hexagonal Laves phase NbFe2, -3% biaxial strain in the (0001) plane by TPSS (remark: doubtful) -> DOS near EF (about ±0.4 eV) 1.136 states/eV per atom, near-EF spin polarization 9.74 %, maximum site-projected spin moment 1.211 μB
spinel CoNi2S4, -1.2% biaxial strain in the (001) plane by PBEsol -> DOS near EF (about ±0.4 eV) 0.498 states/eV per atom, strain-induced change in total energy 3.508 meV atom⁻¹, ⟨σ∥⟩ (tension positive) -3.376 GPa
MnPtGe [P63/mmc], spins ferromagnetic by PBEsol -> DOS near EF (about ±0.4 eV) 0.613 states/eV per atom, near-EF spin polarization -23.80 %, maximum site-projected spin moment 3.572 μB
Nb1 Se8 Ta2 W1 [P3m1] by LDA (remark: doubtful) -> DOS near EF (about ±0.4 eV) 0.540 states/eV per atom
WTi3O8 [P2/m], at 7.5 GPa by PBE -> DOS near EF (about ±0.4 eV) 0.382 states/eV per atom
WMoAl10 [P312] by PBE -> DOS near EF (about ±0.4 eV) 0.190 states/eV per atom
Co3 Pt1 Si8 [Cmmm] by r²SCAN -> DOS near EF (about ±0.4 eV) 0.261 states/eV per atom
S8 Sn1 W1 Zr2 [P3m1] by optB88-vdW -> DOS near EF (about ±0.4 eV) 0.228 states/eV per atom
Ba1 Hf1 Nb1 O6 Sr1 [I-4m2] by PBEsol -> DOS near EF (about ±0.4 eV) 0.231 states/eV per atom
C1 N1 Ta1 V1 [P31m], -1.5% uniaxial strain along [11-20] by RPBE -> DOS near EF (about ±0.4 eV) 0.615 states/eV per atom
Fe1 Mn1 Ni2 [Imm2], +0.5% biaxial strain in the (100) plane by PBEsol -> DOS near EF (about ±0.4 eV) 1.369 states/eV per atom, maximum site-projected spin moment 2.315 μB, strain-induced change in total energy 0.425 meV atom⁻¹, ⟨σ∥⟩ (tension positive) 1.239 GPa
C6 Nb1 Ta4 Ti1 [P3m1], +2.4% uniaxial strain along [0001] by PBE -> DOS near EF (about ±0.4 eV) 0.317 states/eV per atom
W2Re2S4TeSe3 [Pm], at 1 GPa by PBE -> DOS near EF (about ±0.4 eV) 0.387 states/eV per atom
LaFeS3 [R3m] by LDA -> DOS near EF (about ±0.4 eV) 0.669 states/eV per atom, maximum site-projected spin moment 2.526 μB
C3 Ta1 Zr2 [P-6m2] by PBEsol -> DOS near EF (about ±0.4 eV) 0.250 states/eV per atom
C1 N2 Ta1 W2 [P3m1], at 2 GPa by SCAN -> DOS near EF (about ±0.4 eV) 0.474 states/eV per atom
HfNb5N6 [P-6m2] by r²SCAN -> DOS near EF (about ±0.4 eV) 0.228 states/eV per atom
F3 Rb1 Ta1 [Pm-3m] by PBE (remark: doubtful: a missing or small moment may come from starting with too little spin, or none) -> DOS near EF (about ±0.4 eV) 0.997 states/eV per atom, second-order elastic constant C11 116.2 GPa, second-order elastic constant C12 54.24 GPa, second-order elastic constant C44 -7.82 GPa, max. Γ phonon freq. (computed cell) 372.4 1/cm
Mo3 Re1 Se8 [Pmm2] by r²SCAN+rVV10 -> DOS near EF (about ±0.4 eV) 0.233 states/eV per atom
Ge1 Ir1 Mo1 Si1 [Pmm2] by WC -> DOS near EF (about ±0.4 eV) 0.564 states/eV per atom
HfTi3Si4 [P21/m], +3% biaxial strain in the (001) plane by WC -> DOS near EF (about ±0.4 eV) 0.441 states/eV per atom
Al6 Cu2 Ni1 Ru3 [Cmmm], -3.6% uniaxial strain along [010] by PBEsol -> DOS near EF (about ±0.4 eV) 0.323 states/eV per atom, strain-induced change in total energy 15.81 meV atom⁻¹, applied uniaxial stress (σ > 0 for tension) -10.76 GPa
Nb1 Si8 Ta1 Ti2 V4 [Amm2], -2.4% uniaxial strain along [100], other dimensions held by LDA -> DOS near EF (about ±0.4 eV) 0.629 states/eV per atom
S1 Se2 Te1 Zr2 [P3m1], -2% uniaxial strain along [1-100] by PBE+D3(BJ) -> DOS near EF (about ±0.4 eV) 0.472 states/eV per atom, strain-induced change in total energy 2.003 meV atom⁻¹, applied uniaxial stress (σ > 0 for tension) -1.024 GPa